Calculations on AlMe3 adsorbed on bare tetragonal SrTiO3(001), TiO2-ended (coverage 0.83 per nm², reacted: split into AlCH3 (on O and Sr) and 2 × CH3 (on Ti), 2 Al-C bonds opened) with HSE06-D3//r2SCAN+rVV10 (remark: not checked against measurements; the real surface's reconstruction is left out; counts from the monomer, though the vapour can be largely dimers; other products may be lower) yield a ΔE_ads, reactive, from the gas phase (exothermic < 0) of -3.61 eV.
Calculations on SiH4 adsorbed on bare TiN(111), ending in Ti (coverage 1.08 per nm², reacted: split into SiH2 (on Ti) and 2 × H (on Ti), 2 Si-H bonds opened) with vdW-DF2 (remark: the same calculation in r2SCAN+rVV10 missed its lab check; the program warned about an electronic state; may include a change of the slab's magnetic state) yield a ΔE_ads, reactive, from the gas phase (exothermic < 0) of -3.84 eV.
Calculations on a surface Ru atom (bonded to 9 Ru, and to S of the adsorbate; level with the adsorbate-free surface's top heavy atom; one of 2 alike) beside intact adsorbed BuSH on pristine Ru(0001) (areal coverage of 0.99 per square nanometer) with r2SCAN ΔSCF on r2SCAN+rVV10 geometries (remark: its lab check passed, but had no case like this; at best metastable, as a reacted form is lower) yield a Ru 3d5/2 binding energy (referenced to the Fermi level, calibrated to one measured line) of 279.75 eV, a ΔBE(Ru 3d5/2) vs. the substrate peak of -0.24 eV, an initial-state term of ΔEB(Ru 3d5/2) relative to the substrate line of -0.24 eV and a screening component of the substrate-referenced ruthenium 3d5/2 binding-energy shift of 0.00 eV.
Calculations on L12 ScIr3 (space group Pm-3m) (r2SCAN structure) with LAK yield a G/A (ballistic) across (001) of 1.18 ×10¹⁵ S/m², a G/A (ballistic) across (110) of 1.18 ×10¹⁵ S/m² and a G/A (ballistic) across (111) of 1.17 ×10¹⁵ S/m².
Calculations on an isolated neutral Mg–Br atom pair (screened-to-unscreened ratio of the internuclear potential, for the lowest state found) with scalar-relativistic r2SCAN (remark: not checked against measurements) yield a Coulomb screening function at an internuclear distance of 2 Å of -0.000713 and a Coulomb screening function at an internuclear distance of 2.2 Å of -0.00109.
Calculations on the reaction LaI3* → La vacancy + LaI3(g) at a top La atom (originally bonded to 9 F) on LaF3(0001) (1.33 nm² cell) with HSE06-D3(BJ)//r2SCAN+rVV10 (remark: not checked against measurements) yield an energy to desorb the etch product of 7.01 eV.
Calculations on MoCl5 adsorbed on a full inhibitor layer of acetylacetone (enol) (bound by Hacac → C5H7O2* + H*; 2.6 per nm²) on clean TiSi₂(001) with the C54 structure (surface cell area 1.57 nm²) with transition-state theory on rev-vdW-DF2//r2SCAN+rVV10 (remark: not checked against measurements; each molecule is taken to wait as the bound ion; the adsorbed precursor is ionized, so this holds only at about one per cell; the slab has a lower form; with estimated vibrations) yield a kB T² d ln k_des/dT for molecular desorption at 400 °C of 1.76 eV, a log10 of the molecular desorption rate constant in s⁻¹ at 250 °C of -0.2, a log10 of the molecular desorption rate constant in s⁻¹ at 400 °C of 3.7 and a log10 of the molecular desorption rate constant in s⁻¹ at 550 °C of 6.0.
With r²SCAN, we obtain for an O atom (bonded to 2 Ga and 1 Zn; 2.54 Å from the defect) at interstitial H (charge -1; as a hydroxyl; nearest metals Zn at 2.5 Å, In at 2.7 Å, Ga at 2.9 Å, In at 3.0 Å and In at 3.0 Å) in a-InGaZnO₄ model prepared by cooling at 270 K/ps (remark: not checked against measurements; a learned potential made the glass; it may ionize in a larger cell; metals trap two of the electrons, and in HSE06 such forms are almost never as stable as charge +1; without the cell's charged background, about 0.2 eV higher per unit of positive charge; with the core hole its sign may differ) an initial-state O 1s core-level shift (CLS) from the mean O binding energy in the defect-free film of 0.34 eV and an initial-state O 1s core-level binding energy shift relative to the same atom in the defect-free structure of 0.06 eV.
With r2SCAN-D4//ωB97X-D3(BJ), we obtain for the gas-phase dissociative electron attachment e⁻ + GaMe(CF3) → GaMe + CF3⁻ (remark: not checked against measurements) a thermodynamic threshold (T = 0 K) of -0.05 eV.
With r2SCAN+rVV10, we obtain for the reaction Mo(C6H6)2 → C12H11Mo* + H* (by C-H scission) at a full inhibitor layer of bis(dimethylamino)dimethylsilane (bound by SiMe2(NMe2)2 → SiC6H17N2* + ½ H2; 2.0 per nm²) on bare Mo(110) (1.54 nm² cell) (remark: an unconfirmed saddle; the inhibitors move aside, over an unknown barrier) a QTAIM charge of the reacting Mo atom at the transition state of 0.25 e, a QTAIM charge of the reacting C atom at the transition state of -0.29 e and a QTAIM charge of the reacting H atom at the transition state of -0.14 e.
Calculations on Si on C's site in 3C-SiC (space group F-43m) (in its lowest form at each charge) with HSE (remark: not checked against measurements) yield a minimum eigenvalue of the elastic dipole tensor P(q = +1), electron chemical potential at the VBM (positive for a defect that expands the host) of 15.2 eV, a middle eigenvalue of the elastic dipole tensor, charge state +1, EF at the valence band maximum (positive for lattice expansion) of 23.9 eV and a P1 in the +1 charge state for EF = Ev (elastic dipole principal values ordered P1 ≥ P2 ≥ P3, positive for dilatation of the crystal) of 23.9 eV.
With HSE, we obtain for an N vacancy near the SiO₂/GaN interface, polar faces of GaN (interface 1: Ga-polar GaN(0001) against SiO₂, site 1.3 Å into GaN with 4 Ga neighbours) (remark: one site in one model; a metastable level; the defect moves or rebonds away from this site; includes a wider rearrangement of the stack; not converged with the cell's size; this method missed its lab check) an ε_vert(+3→+2) − E_VBM(GaN) of 3.11 eV, an E(q = +2, geometry of q = +3) − E(q = +2, relaxed geometry) of 1.07 eV, an ε_vert(+2→+3) − E_VBM(GaN) of 0.63 eV, an E(q = +3, geometry of q = +2) − E(q = +3, relaxed geometry) of 1.41 eV and a ΔQ between the relaxed geometries of charge states +3 and +2 of 5.3 amu^½ Å.
With r2SCAN+rVV10//rev-vdW-DF2, we obtain for the reaction Al(CH3)2(Cp)* → Al(CH3)(Cp)* + CH3* on Al-terminated γ-TiAl(110) (remark: this method puts whole depositions too far uphill; the slab's lower magnetic state isn't used) a ΔE_rxn (species adsorbed separately) of -0.01 eV.
Calculations on the gas-phase proton-transfer reaction TaBr₅ + HI → TaBr₄I + HBr with ωB97M-V//ωB97X-D3(BJ) yield a κ_Eckart (highest TS, 100 °C) of 1.2, a κ_Eckart (highest TS, 200 °C) of 1.1, a κ_Eckart (highest TS, 300 °C) of 1.1 and a κ_Eckart (highest TS, 400 °C) of 1.1.
Calculations on an N atom (in C6H16MoN3; bonded to H and Mo; accepting an H bond from O) of the adsorbed product of the step O-Mo(NtBu)2(NMe2)* → O-Mo(NtBu)(NMe2)(NH)* + Me2C=CH2 (earlier: Mo(NtBu)2(NMe2)2 binds at O-H and loses NMe2 as HNMe2) on α-cristobalite SiO₂(101) with 4.9 Q³ silanols/nm² (areal coverage of 0.61 per square nanometer) with PBEsol ΔSCF on r2SCAN+rVV10 geometries (remark: not checked against measurements; the product may have lower forms) yield a core-level N 1s binding-energy shift (relative to N bonded to C and Mo in gaseous Mo(NtBu)2(NMe2)2) of 0.70 eV.
Calculations on GaN:Si (P63mc, [Si] = 1.2×10²¹ cm⁻³, 2.78% of Ga sites) (neutral dopants arranged periodically, fixed undoped r2SCAN cell, without spin-orbit interaction) with LAK on r2SCAN geometries (remark: not checked against measurements) yield a shift of the valence band maximum on doping, referenced to the host atomic cores of -0.046 eV, a VBM spectral weight of 93 %, a percentage contribution of silicon to the valence band maximum (VBM) of 0.2 %, an EC(doped) − EC(undoped) with the host cores aligned of -0.070 eV, a fraction of spectral weight preserved at the conduction band edge of 99 % and a Si contribution to the conduction band minimum of 0.9 %.
Calculations on the etch step (*Si)GeH(OH)2 → *SiH + Ge(OH)2(g) (Ge(OH)2 leaving) on Si(111), with one H on each top Si atom (1.15 nm² cell) with r2SCAN+rVV10 (remark: not checked against measurements) yield a surface reaction energy before product desorption of 0.56 eV.
Calculations on the elementary step Zn(C₂H₅)Cl* + * → ZnCl* + C₂H₅* on Rh(111) with harmonic transition-state theory on rev-vdW-DF2 (remark: this method missed its lab check on barriers; only an estimate, as no saddle converged; a reactant or product has no intact minimum) yield a base-10 logarithm of the per-site reverse rate constant in s⁻¹ at 300 °C and unit coverages of 7.1.
With RPBE, we obtain for S substituting for Si at the (111) twin boundary in MnP-type NiSi (one solute atom per 1.14 nm²) (remark: not checked against measurements; the cut leaves faces that lie above the crystal's plain ones) a change in Griffith work of interfacial separation per solute atom (Rice-Wang, negative if embrittling), solute kept at the site where cleavage finds it of -1.46 eV.
With DD-PBE0 on HSE06 geometries, we obtain for C on O's site next to interstitial H in monoclinic HfO2 (space group P21/c) (charge 0, spin 1/2, on the O site with 3 Hf at a mean 2.08 Å, about C1 symmetry, nucleus: O with 4 Hf at 2.16 to 2.28 Å, 2.88 Å from the atom with the most spin) (remark: this charge is never the stable one) a ¹⁷O isotropic hyperfine coupling constant of -10.2 MHz, an anisotropic part b of the ¹⁷O hyperfine interaction (A∥ = a_iso + 2b) of -3.40 MHz and a site spin magnetisation (Voronoi-cell integration) of 0.023 electrons.
Calculations on an O atom (neighbours Zn at 2.01 Å (which has 4 O), Zn at 2.02 Å (4 O), In at 2.07 Å (4 O), Zn at 2.13 Å (5 O); 2.55 Å from the defect) at an O vacancy (charge 0; the missing O was bonded to 3 In and 2 Zn; nearest metals In at 1.5 Å, Zn at 2.2 Å, Zn at 2.3 Å, In at 2.6 Å and In at 2.6 Å) in amorphous In-Zn oxide (In:Zn = 1:5) with HSE06 on r2SCAN geometries (remark: such values missed their lab check; a learned potential made the glass; the sign means little, as η is near 1) yield a ¹⁷O C_Q of -2.69 MHz and an asymmetry parameter η of the electric field gradient tensor of 0.91.
With r2SCAN-D4//ωB97X-D3(BJ), we obtain for the dissociative attachment process e + TeOF → O⁻ + TeF in the gas phase (remark: not checked against measurements) a thermodynamic threshold (T = 0 K) of 2.66 eV.
Calculations on the gas-phase dissociative ionization e⁻ + MoF5(NHMe) → MoF4(NHMe)⁺ + F + 2 e⁻ with PBE0-D3(BJ)//ωB97X-D3(BJ) (remark: not checked against measurements) yield a thermodynamic threshold (T = 0 K) of 12.25 eV.
Calculations on Sn on Ti's site in anatase TiO2 (space group I41/amd) with r2SCAN with HSE06 band edges + a polaron self-interaction correction (remark: a charge may not be stable) yield a zero-phonon line for electron capture in charge state +1 of 3.11 eV, a relaxation energy for electron capture in charge state +1 of 0.97 eV, an average phonon energy for electron capture in charge state +1 of 60 meV, a lower bound on the electron–phonon coupling strength (Huang–Rhys S) for electron capture at defect charge +1 of 16.3, a classical barrier for nonradiative electron capture in the +1 charge state of 1.17 eV and an emission bandwidth at 300 K for electron capture by a center of charge +1 of 0.63 eV.
With PBEsol ΔSCF on r2SCAN+rVV10 geometries, we obtain for a surface Co atom (bonded to 9 Co, and to O of the adsorbate; 0.1 Å above the adsorbate-free surface's top heavy atom; one of 3 alike) beside intact adsorbed O2 on pristine Co(0001) (areal coverage of 1.19 per square nanometer) (remark: at best metastable, as a reacted form is lower; about the mean of a spin-split line) a ΔBE(Co 2p3/2) vs. the substrate peak of -0.07 eV.
Calculations on the Σ31 (651)[-111] symmetric tilt grain boundary in CsCl-type RuAl with r²SCAN yield a minimum Al-Al distance of 2.55 Å, a shortest Al-Ru contact of 2.38 Å and a minimum Ru-Ru distance of 2.36 Å.
With ωB97M-V//ωB97X-D3(BJ), we obtain for the gas-phase dissociative electron attachment e⁻ + Rh(EtCp)(C2H4) → Rh(C2H4) + EtCp⁻ (remark: not checked against measurements) a thermodynamic threshold (T = 0 K) of 1.49 eV.
With PBE0-D3(BJ), we obtain for gaseous As(OiPr)3 a molecular dipole of 1.70 D, a HOMO eigenvalue of -7.35 eV, a calculated HOMO-LUMO separation of 7.13 eV, a zero-point vibrational correction of 775.7 kJ mol⁻¹, a S⦵(298 K) of 565 J/(mol K) and a harmonic frequency of the strongest IR band of 1142 cm-1.
With PBE0-D3(BJ)//ωB97X-D3(BJ), we obtain for the reaction MoOCl₄(g) + SiHCl₃(g) → MoO(SiCl₃)Cl₃(g) + HCl(g) (remark: not checked against measurements) a molar reaction enthalpy ΔrH at T = 298 K of 31.6 kJ mol⁻¹.
With B3LYP-D4/C-PCM, we obtain for the second transition state in the aqueous cleavage of the Si-H bond of Si(SiH3)3-H (a cluster model of silicon) by HF2⁻ (3 further explicit waters, etchant at 1 mol/L, associative path; at this point: Si-H breaks and H transfer) a Si–H(leaving group) distance of 1.927 Å and an imaginary-mode frequency νi (magnitude) of 335 cm-1.
With ωB97M-V//ωB97X-D3(BJ), we obtain for the gas-phase dissociative electron attachment e⁻ + Si(OMe)2 → Si(OMe)⁻ + OCH3 (remark: not checked against measurements) a thermodynamic threshold (T = 0 K) of 4.44 eV.
Calculations on the (011) surface of RhSi (space group Pnma) (outer planes as cut: Si2/Rh2/Rh2/Si2 at depths of 0.0/0.7/1.0/1.7 Å, axes: 5.6 × 3.1 × 6.4 Å) with r2SCAN+rVV10//rev-vdW-DF2 (remark: not checked against measurements) yield a work function Φ of 4.8 eV.